According to PBE0-D3(BJ), the gas-phase reaction TaEtCl4 → TaEtCl3 + Cl has a reactant Ta-Cl distance to the leaving group of 2.313 Å, a total bond order to the leaving ligand (Wiberg-Mayer analysis) of 0.94, a relaxed force constant of the breaking bond of 222 N/m, a net charge on the dissociating ligand in the undissociated reactant from Bader analysis of -0.56 e and an unrelaxed electronic dissociation energy of 465 kJ mol⁻¹.

According to PBE0-D3(BJ), the gas-phase reaction TaHCl4 → TaHCl3 + Cl has a reactant Ta-Cl distance to the leaving group of 2.290 Å, a total bond order to the leaving ligand (Wiberg-Mayer analysis) of 1.01, a relaxed force constant of the breaking bond of 252 N/m, a net charge on the dissociating ligand in the undissociated reactant from Bader analysis of -0.54 e and an unrelaxed electronic dissociation energy of 460 kJ mol⁻¹.

According to PBE0-D3(BJ), the gas-phase reaction TaCl(OH)4 → Ta(OH)4 + Cl has a reactant Ta-Cl distance to the leaving group of 2.396 Å, a total bond order to the leaving ligand (Wiberg-Mayer analysis) of 0.75, a relaxed force constant of the breaking bond of 152 N/m, a net charge on the dissociating ligand in the undissociated reactant from Bader analysis of -0.67 e and an unrelaxed electronic dissociation energy of 485 kJ mol⁻¹.